Computed values

* S substituting for Si at the coincidence interface of Si-terminated CoSi2(111) with Ti(0001), one solute atom per 0.86 nm², matched at 7:12 surface cells, rotated by 10.9°, Ti strained by -2.2% and -2.2%: r2SCAN (remark: this method missed its lab check; an idealized interface, with no sites tried inside the Ti; the partner has distorted; the fracture surfaces are metastable; the host has moments that may be an artifact; the interface was relaxed in a higher electronic state; the conductor would break within itself first) Δ(2γ_int) per solute atom in the Rice-Wang model, solute on the CoSi2 fracture surface (negative = embrittling) -0.23 eV, solute effect on work of separation, ΔW_sep per unit area, solute on the CoSi2 cleavage surface -0.04 J m-2
* bcc Mo symmetric tilt Σ9 (114)/[1-10] GB with H solute, solute concentration at the boundary of 1 atom/0.84 nm²: PBEsol (remark: only its sign in r2SCAN was checked against measurements) Rice-Wang change in cleavage work per impurity atom (negative when embrittling), impurity at its minimum-energy site on either cleaved surface -0.39 eV
* Cu-doped (10-12)[1-210] symmetric tilt GB in hcp Ru, solute concentration at the boundary of 1 atom/0.69 nm²: r2SCAN (remark: only its sign was checked against measurements) Rice-Wang change in work of separation per solute atom, solute left in its as-cleaved position (negative if embrittling) -0.22 eV, change in the Griffith work of interfacial separation due to the solute (solute left at the site where cleavage finds it) -0.05 J m-2
* Mn at the Σ9 (111)/(-1-15)[1-10] asymmetric tilt grain boundary in fcc Cu, one solute atom per 1.00 nm²: RPBE (remark: only its sign in r2SCAN was checked against measurements) Rice-Wang change in cleavage work per impurity atom (negative when embrittling), impurity at its minimum-energy site on either cleaved surface 0.18 eV
* Cl impurity at the Σ5 (210)[001] symmetric tilt grain boundary in face-centered cubic Rh, solute concentration at the boundary of 1 atom/0.81 nm²: r2SCAN (remark: only its sign was checked against measurements; the host has moments that may be an artifact) Rice-Wang change in cleavage work per impurity atom (negative when embrittling), impurity at its minimum-energy site on either cleaved surface -3.83 eV, work of separation with solute minus that without, per area (solute at the most stable site of either fracture surface) -0.76 J m-2
* sulfur at the coincidence-lattice interface of molybdenum (110) with the nitrogen-terminated (111) face of TiN, 0.98 nm² of interface per solute atom, surface cell ratio 14:13, relative rotation 0.8°, residual TiN strain 0.2% / -2.7%: r2SCAN (remark: this method missed its lab check; an idealized interface, with no sites tried inside the TiN; the fracture surfaces are metastable) Δ(2γ_int) per solute atom in the Rice-Wang model, solute on the TiN fracture surface (negative = embrittling) -0.36 eV, solute effect on work of separation, ΔW_sep per unit area, solute on the TiN cleavage surface -0.06 J m-2
* Ru at the Σ11 (113)[1-10] symmetric tilt grain boundary of fcc Ir, solute concentration at the boundary of 1 atom/0.86 nm²: RPBE (remark: only its sign in r2SCAN was checked against measurements) Rice-Wang change in cleavage work per impurity atom (negative when embrittling), impurity at its minimum-energy site on either cleaved surface -0.04 eV
* interfacial boron interstitial in coincidence-matched Al3Sc(111)/TiN(111) with the TiN slab terminated by Ti, 0.87 nm² of interface per solute atom, surface cell ratio 1:4, relative rotation 0°, residual TiN strain -3.4% / -3.4%: r2SCAN (remark: this method missed its lab check; an idealized interface, with no sites tried inside the TiN; the conductor would break within itself first) Δ(2γ_int) per solute atom in the Rice-Wang model, solute on the Al3Sc fracture surface (negative = embrittling) -0.57 eV, solute effect on work of separation, ΔW_sep per unit area, solute on the Al3Sc cleavage surface -0.11 J m-2
* interstitial B at a Σ9 (221)[1-10] symmetric tilt grain boundary in CsCl-prototype NiAl, solute concentration at the boundary of 1 atom/0.74 nm²: r2SCAN (remark: not checked against measurements; the cut leaves faces that lie above the crystal's plain ones) Rice-Wang change in cleavage work per impurity atom (negative when embrittling), impurity at its minimum-energy site on either cleaved surface -2.13 eV, work of separation with solute minus that without, per area (solute at the most stable site of either fracture surface) -0.46 J m-2, E(solute at its most stable site on either fracture surface) − E(solute on an interstitial site in bulk NiAl) -4.10 eV
* B on an interstitial site at the (131) twin boundary in C54-structured TiSi2, one solute per 0.73 nm² of boundary, lattice parameters ordered a < b < c: PBEsol (remark: not checked against measurements) Rice-Wang change in cleavage work per impurity atom (negative when embrittling), impurity at its minimum-energy site on either cleaved surface -0.42 eV
* MnP-type NiSi with C substituted on Si sites at the (101) twin boundary, solute concentration at the boundary of 1 atom/1.01 nm²: PBEsol (remark: not checked against measurements; the fracture surfaces are metastable) Rice-Wang change in work of separation per solute atom, solute left in its as-cleaved position (negative if embrittling) -0.55 eV
* interstitial H at the (211) twin boundary in C11b MoSi2, one solute atom per 0.85 nm²: r2SCAN (remark: not checked against measurements) Rice-Wang change in cleavage work per impurity atom (negative when embrittling), impurity at its minimum-energy site on either cleaved surface -1.09 eV, work of separation with solute minus that without, per area (solute at the most stable site of either fracture surface) -0.20 J m-2, E(solute at its most stable site on either fracture surface) − E(solute on an interstitial site in bulk MoSi2) -1.80 eV